Calculated properties

HSE06-D3(BJ)//r²SCAN+rVV10 run on amorphous Si3N4 with surface densities of 4.3 NH2 and 4.3 NH per nm², reaction N-H* + SiH(NMe2)3 → N-SiH(NMe2)2* + HNMe2 (SiH(NMe2)3 = tris(dimethylamino)silane), simulation cell cross-section 1.16 nm² (remark: r2SCAN+rVV10 missed its lab check on barriers; its edge-sharing tetrahedra may be unusually reactive; one patch of a glass that a learned potential made; the adsorbed and transition states count from slightly different forms of the surface; the slab has a lower form) finished: activation barrier relative to the adsorbed state = 1.32 eV
HSE06-D3(BJ)//r²SCAN+rVV10 run on OH-terminated amorphous SiO2 (4.1 OH nm⁻²), etch step (*O)2SiF2 + HBr(g) → (*O)SiBrF2 + *OH (HBr breaking the Si-O back bond; once the site has reacted with 1 HF), Si site, starting coordination 2 F (1.57, 1.58 Å) + 2 O (1.60, 1.61 Å), rupture of the 1.61 Å bond, lateral cell area 1.45 nm² (remark: r2SCAN+rVV10 missed its lab check on barriers; one patch of a glass that a learned potential made; one site of one small amorphous model; the surface is metastable, as it has a lower form) finished: Ea (from the adsorbed state) = 1.37 eV, relative TS energy (separated reactants = 0) = 0.90 eV, reverse activation barrier = 0.89 eV
RPBE//r²SCAN+rVV10 run on pristine Mo(110), reaction HBpin → B(pin)* + H* (HBpin = pinacolborane), simulation cell cross-section 1.12 nm² (remark: r2SCAN+rVV10 missed its lab check on barriers) finished: activation barrier relative to the adsorbed state = 0.06 eV, ETS − E(separated reactants) = -0.27 eV
HSE06-D3(BJ)//r²SCAN+rVV10 run on clean (-111) facet of m-HfO2, ligand transfer O* + TiF4 → O-TiF3* + F*, which hands F to a top Hf atom (originally bonded to 6 O), 1.31 nm^2 surface supercell (remark: not checked against measurements; a higher saddle may lie on the way; the barrier may be largely the molecule's release from another site) finished: Ea from the adsorbed state = 0.27 eV, transition-state energy vs. reactants at infinite separation = -2.70 eV, reverse activation barrier, Ea,rev = 0.10 eV, overall energy barrier (largest energy rise from any state to any later state) = 0.27 eV